Simulation summary

| formula | symmetry | system | functional | result |
|---|---|---|---|---|
| rhombohedral AlGaSe₃ | R3c, no. 161 | - | MACE-MPA-0 (machine-learned potential) | enthalpy of formation -0.58 eV per atom |
| monoclinic GeSi₂O₆ | C2, no. 5 | +0.5% [010] uniaxial strain | HSE06@PBE | calculated VBM–CBM gap 6.49 eV |
| rhombohedral Pb₂SeTe | R-3m, no. 166 | - | PET-OMAD-S (machine-learned potential) | mean atomic volume 30.9 Å³/atom |
| orthorhombic VTiTa₂C₄ | Pmmm, no. 47 | (010)-plane biaxial strain: +1.6% | DFT-PBEsol | mean atomic volume 10.6 Å³/atom |